DFT results

| Compound | Symmetry | System | Theory | Result |
|---|---|---|---|---|
| TiNi₄Al₅ | P4/mmm | Ag at the Ni position (Ag_Ni) (site 2 of 2), 1 in 16 | GGA-PBEsol | density of states within about 0.4 eV of the Fermi energy 0.496 states/eV per atom |
| xifengite (Fe₅Si₃) | - | Cu at the Si position (Cu_Si), 1 in 12 | HSE | substitution energy 0.65 eV |